1. VNb2TaC2 in Cm, no. 8: DFT-PBE atomic volume 13.4 Å^3/atom
2. MoWO6 in Amm2, no. 38, (001) in-plane biaxial strain of -1.5%: rev-vdW-DF2 atomic volume 12.6 Å^3/atom
3. SnIn2Ag4Sb in Pmm2, no. 25: PBE+D3 atomic volume 22.0 Å^3/atom
4. half-Heusler FeNbSb: MACE-MPA-0 (machine-learned potential) atomic volume 17.1 Å^3/atom